DFT results

Compound & System & Theory & Remark & Frequency of the highest harmonic H mode [cm^-1] & Bader charge of the hydrogen atom [e] \\
\hline
O vacancy holding one H in amorphous Ga-Zn oxide (Ga:Zn = 2:1) & charge -1, with H bonded to Zn at 1.69 Å, Ga at 1.75 Å, and 2.48 Å from the nearest O & DFT (r2SCAN) & a learned potential made the glass; this method's wavenumbers just missed their lab check & 1558 & -0.49 \\
V_O–H complex with a single H in a-InGaZnO$_4$ (quenched at 3 K/ps) & charge -1, with H bonded to Zn at 1.65 Å, Zn at 1.89 Å, and 2.58 Å from the nearest O & DFT (r2SCAN) & a learned potential made the glass; this method's wavenumbers just missed their lab check & 1508 & -0.46 \\
amorphous indium gallium zinc oxide (In:Ga:Zn = 10:1:1 in atomic ratio) with interstitial hydrogen & charge -1, with H bonded to In at 1.87 Å, In at 2.20 Å, and 2.52 Å from the nearest O & DFT (r2SCAN) & a learned potential made the glass; this method's wavenumbers just missed their lab check & 1312 & -0.47 \\
O vacancy holding one H in amorphous Ga-Zn oxide (Ga:Zn = 1:1) & charge +1, with H bonded to Zn at 1.54 Å, Zn at 1.79 Å, and 2.26 Å from the nearest O & DFT (r2SCAN) & a learned potential made the glass; this method's wavenumbers just missed their lab check & 1991 & -0.41 \\
amorphous indium gallium zinc oxide (In:Ga:Zn = 4:1:1 in atomic ratio) with interstitial hydrogen & charge -1, with H bonded to In at 1.77 Å, Zn at 1.96 Å, and 2.38 Å from the nearest O & DFT (r2SCAN) & a learned potential made the glass; this method's wavenumbers just missed their lab check & 1645 & -0.40 \\
an O vacancy holding one H in amorphous In-Ga-Zn oxide (In:Ga:Zn = 2:1:1) & charge +1, with H bonded to Ga at 1.62 Å, Zn at 1.99 Å, and 2.55 Å from the nearest O & DFT (r2SCAN) & a learned potential made the glass; this method's wavenumbers just missed their lab check & 1644 & -0.44 \\
O vacancy holding one H in amorphous In-Zn oxide (In:Zn = 2:1) & charge -1, with H bonded to Zn at 1.66 Å, In at 1.85 Å, and 2.36 Å from the nearest O & DFT (r2SCAN) & a learned potential made the glass; this method's wavenumbers just missed their lab check & 1489 & -0.42 \\
an O vacancy holding one H in amorphous In-Ga-Zn oxide (In:Ga:Zn = 1:3:2) & charge +1, with H bonded to Ga at 1.71 Å, In at 2.00 Å, and 2.52 Å from the nearest O & DFT (r2SCAN) & a learned potential made the glass; this method's wavenumbers just missed their lab check & 1441 & -0.48 \\
interstitial hydrogen in amorphous gallium zinc oxide (Ga:Zn = 5:1) & charge -1, with H bonded to Ga at 1.60 Å, and 2.38 Å from the nearest O & DFT (r2SCAN) & a learned potential made the glass; this method's wavenumbers just missed their lab check & 1811 & -0.49 \\
H_O defect, a single H in place of O, in a-Ga$_2$O$_3$ & charge -1, with H bonded to Ga at 1.54 Å, and 2.45 Å from the nearest O & DFT (r2SCAN) & a learned potential made the glass; this method's wavenumbers just missed their lab check & 1974 & -0.41 \\
interstitial hydrogen in amorphous indium gallium oxide (In:Ga = 1:2) & charge -1, with H bonded to Ga at 1.63 Å, In at 1.87 Å, and 2.48 Å from the nearest O & DFT (r2SCAN) & a learned potential made the glass; this method's wavenumbers just missed their lab check & 1840 & -0.45 \\
interstitial H in amorphous In-Zn oxide (In:Zn = 1:3) & charge -1, with H bonded to Zn at 1.68 Å, In at 1.86 Å, Zn at 2.24 Å, and 2.40 Å from the nearest O & DFT (r2SCAN) & a learned potential made the glass; this method's wavenumbers just missed their lab check & 1604 & -0.45 \\
amorphous indium gallium zinc oxide (In:Ga:Zn = 2:1:2 in atomic ratio) with interstitial hydrogen & charge -1, with H bonded to Zn at 1.83 Å, In at 1.88 Å, and 2.54 Å from the nearest O & DFT (r2SCAN) & a learned potential made the glass; this method's wavenumbers just missed their lab check & 1379 & -0.43 \\
interstitial hydrogen in amorphous indium zinc oxide (In:Zn = 1:1) & charge -1, with H bonded to Zn at 1.66 Å, In at 1.88 Å, and 2.62 Å from the nearest O & DFT (r2SCAN) & a learned potential made the glass; this method's wavenumbers just missed their lab check & 1600 & -0.43 \\
one H substituting for O in amorphous In-Ga-Zn oxide (In:Ga:Zn = 1:3:6) & charge -1, with H bonded to Zn at 1.65 Å, Zn at 1.66 Å, and 2.59 Å from the nearest O & DFT (r2SCAN) & a learned potential made the glass; this method's wavenumbers just missed their lab check & 1759 & -0.46 \\
one H substituting for O in amorphous In-Ga-Zn oxide (In:Ga:Zn = 2:3:1) & charge -1, with H bonded to In at 1.78 Å, Ga at 1.94 Å, and 2.36 Å from the nearest O & DFT (r2SCAN) & a learned potential made the glass; this method's wavenumbers just missed their lab check & 1644 & -0.41 \\